Formula; Symmetry; Case; Method; Remark; Result
Cu2AuY3Mg3; P31m, No. 157; -; v2-sregTM; -; average DOS within approximately ±0.4 eV of the Fermi level 0.858 states/eV per atom
YZn2Al2; I4/mmm; Ga substituting for Al, 1 in 10; hybrid DFT (HSE06); -; average DOS within approximately ±0.4 eV of the Fermi level 0.221 states/eV per atom
Ir4La8Ba; P-1, No. 2; neutral v(Ir) (site 1 of 2), 26-atom cell; hybrid DFT (HSE06); -; average DOS within approximately ±0.4 eV of the Fermi level 0.846 states/eV per atom
C15 Al2Sc; Fd-3m, No. 227; neutral v(Al), 24-atom cell; DFT (r2SCAN); -; average DOS within approximately ±0.4 eV of the Fermi level 0.643 states/eV per atom
Mg9Ca2Ba; C2/m, No. 12; Sn(Mg) (site 2 of 3), 1 in 27; DFT (PBEsol); -; average DOS within approximately ±0.4 eV of the Fermi level 0.621 states/eV per atom
Bi2AuLa; P4/nmm, No. 129; Y(La), 1 in 8; DFT (PBEsol); -; average DOS within approximately ±0.4 eV of the Fermi level 0.432 states/eV per atom
NiTi2Si2; P4/mbm, No. 127; -; SCAN; -; average DOS within approximately ±0.4 eV of the Fermi level 0.536 states/eV per atom
Y8As4PSe3; R-3m, No. 166; neutral O(i), 32-atom cell; DFT-LDA; -; average DOS within approximately ±0.4 eV of the Fermi level 0.232 states/eV per atom
Bi2AuSb; R-3m, No. 166; -; DFT-LDA; -; average DOS within approximately ±0.4 eV of the Fermi level 0.472 states/eV per atom
Sn4AgPt3Ba2; P-4m2, No. 115; Cd(Sn) (site 1 of 3), 1 in 16; AM05; -; average DOS within approximately ±0.4 eV of the Fermi level 0.525 states/eV per atom
NbHfO4; P-421m, No. 113; neutral v(Nb), 24-atom cell; OFR2; doubtful: a missing or small moment may come from starting with too little spin, or none; average DOS within approximately ±0.4 eV of the Fermi level 0.379 states/eV per atom
MoTaHf2Si2; Pmc21, No. 26; -; DFT (r2SCAN); -; average DOS within approximately ±0.4 eV of the Fermi level 0.270 states/eV per atom
ZrLa6O12; R-3, No. 148; neutral Zr(La), 38-atom cell; DFT (r2SCAN); -; average DOS within approximately ±0.4 eV of the Fermi level 0.952 states/eV per atom
SnSi3C2Ge2; Pm, No. 6; neutral v(Si) (site 6 of 6), 32-atom cell; DFT (PBEsol); -; average DOS within approximately ±0.4 eV of the Fermi level 0.160 states/eV per atom
D03 AlCu3; -; Pb(Al), 1 in 8; r2SCAN+SOC; -; average DOS within approximately ±0.4 eV of the Fermi level 0.268 states/eV per atom
Nb3Ta5N8; Amm2, No. 38; -; DFT (PBEsol); -; "average DOS within approximately ±0.4 eV of the Fermi level 0.186 states/eV per atom; maximum phonon frequency at Γ (simulation cell) 669.7 cm^-1; energy of mixing ΔE_mix (reference states: NbN and TaN, both in space group P63/mmc) -3.965 meV per atom"
Ni3PtGe4; Pm, No. 6; Cu(Ni) (site 2 of 3), 16.7% Cu; hybrid DFT (HSE06); -; average DOS within approximately ±0.4 eV of the Fermi level 0.243 states/eV per atom
CoFe3Li4O8; C2/m, No. 12; -; TM; -; "average DOS within approximately ±0.4 eV of the Fermi level 0.124 states/eV per atom; spin polarization P close to the Fermi level -90.87 %; highest spin magnetic moment among all atomic sites 1.005 μB"
Sn2Ir; Fm-3m, No. 225; Zn(Sn), 1 in 16; DFT (PBEsol); -; average DOS within approximately ±0.4 eV of the Fermi level 0.459 states/eV per atom
Pd2SeS3; P21, No. 4; As(Se), 1 in 4; DFT-LDA; -; average DOS within approximately ±0.4 eV of the Fermi level 0.250 states/eV per atom
Co2RuW; P4/mmm, No. 123; neutral B(i), 32-atom cell; DFT (r2SCAN); -; "average DOS within approximately ±0.4 eV of the Fermi level 0.646 states/eV per atom; spin polarization P close to the Fermi level -12.17 %; net spin magnetic moment per cell 9.361 μB; highest spin magnetic moment among all atomic sites 0.893 μB"
IrGe2; C2/m, No. 12; -; HSE12; doubtful; average DOS within approximately ±0.4 eV of the Fermi level 0.242 states/eV per atom
In2GaTe3; P-3m1; neutral In interstitial, 24-atom cell; LAK; -; average DOS within approximately ±0.4 eV of the Fermi level 0.388 states/eV per atom
Cu3Au-type Ni3Mn; -; Fe(Ni), 1 in 24; DFT (PBEsol); -; "average DOS within approximately ±0.4 eV of the Fermi level 1.159 states/eV per atom; spin polarization P close to the Fermi level 17.11 %; net spin magnetic moment per cell 38.22 μB; highest spin magnetic moment among all atomic sites 3.052 μB"
TaNb4N5; Cm; O substituting for N (site 4 of 5), 6.67% O; DFT (PBEsol); -; average DOS within approximately ±0.4 eV of the Fermi level 0.105 states/eV per atom
Zn6CaSr5; C2/m, No. 12; La(Sr) (site 3 of 3), 1 in 15; DFT (PBEsol); -; average DOS within approximately ±0.4 eV of the Fermi level 0.687 states/eV per atom
Ga6Ni2Co; P-3m1, No. 164; -; HSE12s; -; average DOS within approximately ±0.4 eV of the Fermi level 0.360 states/eV per atom
Ti2Mn2VFeAl2; P-4m2; -; MS2; -; "average DOS within approximately ±0.4 eV of the Fermi level 0.900 states/eV per atom; spin polarization P close to the Fermi level -37.99 %; highest spin magnetic moment among all atomic sites 2.897 μB"
Zn2CoMn; P4mm, No. 99; Cu(Zn) (next to 4 Co and 8 Zn), 1 in 16; DFT (r2SCAN); -; "average DOS within approximately ±0.4 eV of the Fermi level 0.516 states/eV per atom; spin polarization P close to the Fermi level -26.36 %; net spin magnetic moment per cell 10.03 μB; highest spin magnetic moment among all atomic sites 3.836 μB"
Pt4Ti3PdSi2Ge2; I4mm; -; MVS; -; average DOS within approximately ±0.4 eV of the Fermi level 0.442 states/eV per atom
B11 AuTi; P4/nmm, No. 129; Na(Ti), 1 in 16; hybrid DFT (HSE06); -; average DOS within approximately ±0.4 eV of the Fermi level 0.478 states/eV per atom
Ti5MnIr6; Immm; V substituting for Ti (next to 8 Ir), 1 in 10; DFT (PBEsol); -; "average DOS within approximately ±0.4 eV of the Fermi level 0.650 states/eV per atom; spin polarization P close to the Fermi level -0.81 %; net spin magnetic moment per cell 2.715 μB; highest spin magnetic moment among all atomic sites 2.046 μB"